1. glassy SrTiO3, reaction Sr-O + H2O → Sr-OH + H-O of one molecule with one Sr-O bond, at one 2.41 Å bond picked for a low product, with the attacked Sr bonded to 7 O, and the leaving O to 1 Ti and 3 Sr at angles of 98°, 112° and 116° to the bond, before the molecule comes: r2SCAN+rVV10 (remark: a learned potential made the glass) Bader charge of the attacked Sr 1.63 e, Bader charge of the leaving O -1.29 e